DFT results

HISS predicts that Ni at the Zr position in m-zirconium(IV) oxide (spin magnetic moments of 2 and 1 μB in charge states +2 and +1, respectively, metastable in charge state +2) (remark: the same atoms are lower as another defect; a lower electronic state was found; the host also self-traps holes; such values missed their lab check) has an E_abs for hole photoemission to the valence band from q = +2 (vertical) of 2.22 eV. r2SCAN+rVV10 gives one Re atom on free-standing monolayer 1T-ZrS2 with one S vacancy in the upper face (where it lands from above) a net atomic charge of Re from Bader analysis of -0.16 e, a local magnetic moment on the Re atom from Hirshfeld partitioning of 0.71 μB, a net spin moment of 1 μB, a shortest Re-S distance of 2.36 Å and a shortest Re-Zr distance of 2.55 Å. DFT (PBEsol) gives the band of the Hf-O stretch of OH bonded to Hf (the highest in wavenumber of 3 such; one mode per cell) at the reacting site after the step O-HfCl(OH)2* + H2O → O-Hf(OH)3* + HCl (earlier: HfCl4 binds at O-H and loses Cl as HCl, then H2O replaces the grafted group's Cl with OH, releasing HCl (twice)) on α-cristobalite SiO2(101) surface with 4.9 single silanol groups per nm² (1.6 nm² surface cell) (remark: such values missed their lab check in r2SCAN+rVV10; the product may have lower forms; less sure, as it couples to atoms that were held) a band position (harmonic approximation) of 694 cm-1. r2SCAN+rVV10 with HSE06 band edges predicts that a Pt interstitial defect in wurtzite cadmium monosulfide (optimal growth conditions for doping, Pt at -0.14 eV on a chemical-potential scale where the pure element is 0) (remark: a lower state may be missing; an unsure finite-size correction; not checked against measurements) has a charge-state +4 formation energy (EF at the VB maximum) of 1.14 eV and a charge-state +3 formation energy (EF at the VB maximum) of 0.88 eV.